Calculated properties

ZnO (zinc(II) oxide), N-on-O substitution, charge +1, spin 1, about C1 symmetry, nucleus: Zn with 3 O at 1.93 to 1.96 Å and 1 N at 2.01 Å, 2.01 Å from the atom with the most spin, mean of 2 alike
functional: PBEsol on HSE06 geometries
remark: this charge is never the stable one; the isotropic part lacks core polarization
isotropic hyperfine coupling constant of ⁶⁷Zn: -14.2 MHz
axial hyperfine parameter b(⁶⁷Zn) (where A∥ = a + 2b): 2.17 MHz